When rhombohedral Ga4In3PAs6 (R3m) is calculated with r2SCAN, the lattice constant a is 4.118 Å and the lattice constant c is 70.96 Å. When the (110) surface of TaB2 (I41/amd) (11.2 Å film) is calculated with HISS, the work function is 4.19 eV. Experimentally, TaB2 (P6/mmm) has a work function of 4.06 eV (extrapolated to 0 K from linear high-temperature dependence). We ran PBEsol+SOC on L21 InCu2Ho and found that its density of states within about 0.2 eV of the Fermi level is 1.169 states/eV per atom, its largest spin moment on one atom is 3.512 μB and its largest orbital moment on one atom, in size is 3.730 μB. When triclinic Cu3Na3P2Se2S6 (P1) is calculated with PBEsol, the energy of formation is -0.54 eV per atom.